{"compound": "KBaI3", "space_group": "P4/mbm", "method": "PET-MAD-S 1.6 (machine-learned potential)", "wavenumber of the lowest-lying optical phonon at the Brillouin zone centre (negative if imaginary) [cm^-1]": -43.73}
{"compound": "AsAlNSb", "space_group": "P3m1", "system": "on the lattice of InAlNSb", "method": "GGA-PBEsol", "wavenumber of the lowest-lying optical phonon at the Brillouin zone centre (negative if imaginary) [cm^-1]": 66.21}
{"compound": "BaAlGa", "space_group": "#187", "method": "vdW-DF2", "wavenumber of the lowest-lying optical phonon at the Brillouin zone centre (negative if imaginary) [cm^-1]": 69.60}
{"compound": "ReNi₂Si", "space_group": "#225", "method": "SevenNet-l3i5 (machine-learned potential)", "wavenumber of the lowest-lying optical phonon at the Brillouin zone centre (negative if imaginary) [cm^-1]": 112.0}
{"compound": "ScPt2In3", "space_group": "R3m", "method": "PET-OMat-S (machine-learned potential)", "wavenumber of the lowest-lying optical phonon at the Brillouin zone centre (negative if imaginary) [cm^-1]": 54.80}
{"compound": "magnesium silicon arsenide", "space_group": "#33", "method": "PET-OMat-S (machine-learned potential)", "wavenumber of the lowest-lying optical phonon at the Brillouin zone centre (negative if imaginary) [cm^-1]": 58.03}
{"compound": "SnSiO₄", "space_group": "#30", "method": "MACE-MPA-0 (machine-learned potential)", "wavenumber of the lowest-lying optical phonon at the Brillouin zone centre (negative if imaginary) [cm^-1]": 141.7}
{"compound": "wurtzite AlSb", "space_group": "P63mc", "system": "+2.4% biaxial strain in the (0001) plane, other dimensions held", "method": "GGA-PBEsol", "wavenumber of the lowest-lying optical phonon at the Brillouin zone centre (negative if imaginary) [cm^-1]": 46.71}
{"compound": "Ge₃Si", "space_group": "#115", "system": "[100]–[001] shear strain: +3%", "method": "GGA-PBE", "wavenumber of the lowest-lying optical phonon at the Brillouin zone centre (negative if imaginary) [cm^-1]": 85.01}
{"compound": "CaLa₂ZrO₆", "space_group": "#14", "method": "MACE-MPA-0 (machine-learned potential)", "wavenumber of the lowest-lying optical phonon at the Brillouin zone centre (negative if imaginary) [cm^-1]": 61.32}
{"compound": "Ga₂AlAs₃", "space_group": "#44", "system": "-1% biaxial strain parallel to (001)", "method": "GFN1-xTB (tight binding)", "wavenumber of the lowest-lying optical phonon at the Brillouin zone centre (negative if imaginary) [cm^-1]": 58.68}
{"compound": "HfZr₃Ti₂N₆", "space_group": "#38", "method": "MACE-MPA-0 (machine-learned potential)", "wavenumber of the lowest-lying optical phonon at the Brillouin zone centre (negative if imaginary) [cm^-1]": 114.1}
{"compound": "rutile titania", "method": "DFT-LDA", "wavenumber of the lowest-lying optical phonon at the Brillouin zone centre (negative if imaginary) [cm^-1]": 105.0}
{"compound": "NbO2", "space_group": "Fm-3m", "system": "at 6 GPa", "method": "GGA-PBEsol", "wavenumber of the lowest-lying optical phonon at the Brillouin zone centre (negative if imaginary) [cm^-1]": 294.2}
{"compound": "VSnSe₄", "space_group": "#164", "method": "PBE+D3(BJ)", "wavenumber of the lowest-lying optical phonon at the Brillouin zone centre (negative if imaginary) [cm^-1]": 29.54}
{"compound": "CaZnBiF", "space_group": "#129", "method": "GGA-PBEsol", "wavenumber of the lowest-lying optical phonon at the Brillouin zone centre (negative if imaginary) [cm^-1]": 25.50}
{"compound": "HfTiNbN₃", "space_group": "#156", "method": "SevenNet-l3i5 (machine-learned potential)", "wavenumber of the lowest-lying optical phonon at the Brillouin zone centre (negative if imaginary) [cm^-1]": 102.3}
{"compound": "CdHgBr₄", "space_group": "#115", "method": "PBE+D3", "wavenumber of the lowest-lying optical phonon at the Brillouin zone centre (negative if imaginary) [cm^-1]": 10.76}
{"compound": "Zr₃N", "space_group": "#167", "system": "-2.25% biaxial strain parallel to (0001)", "method": "GGA-PBEsol", "wavenumber of the lowest-lying optical phonon at the Brillouin zone centre (negative if imaginary) [cm^-1]": 106.3}
{"compound": "4H-zinc sulphide", "method": "GGA-PBEsol", "wavenumber of the lowest-lying optical phonon at the Brillouin zone centre (negative if imaginary) [cm^-1]": 56.81}
{"compound": "GeZr2SnO8", "space_group": "Amm2", "method": "MACE-MPA-0 (machine-learned potential)", "wavenumber of the lowest-lying optical phonon at the Brillouin zone centre (negative if imaginary) [cm^-1]": 51.68}
{"compound": "PdNiGe₂", "space_group": "#11", "method": "PET-OMat-S (machine-learned potential)", "wavenumber of the lowest-lying optical phonon at the Brillouin zone centre (negative if imaginary) [cm^-1]": 86.06}
{"compound": "cubic silver(I) oxide", "space_group": "#224", "system": "-0.8% biaxial strain parallel to (001)", "method": "DFT-LDA", "wavenumber of the lowest-lying optical phonon at the Brillouin zone centre (negative if imaginary) [cm^-1]": 30.93}
{"compound": "ScCu2InO4", "space_group": "P-3m1", "system": "+2% biaxial strain in the (0001) plane, other dimensions held", "method": "MACE-MPA-0 (machine-learned potential)", "wavenumber of the lowest-lying optical phonon at the Brillouin zone centre (negative if imaginary) [cm^-1]": 41.67}